ordered MoS₀.₅Se₁.₅ [P6̄m2, No. 187], -1.5% biaxial strain in (0001), no Poisson relaxation
functional: GFN1-xTB (tight binding)
remark: doubtful: it relaxed to a cell whose proportions differ from the given one's by over 8%
calculated Eg^dir: 0.573 eV

ordered LiTa₀.₅Nb₀.₅O₃ [C2, No. 5]
functional: SevenNet-0 (machine-learned potential)
V/N: 12.5 Å³ per atom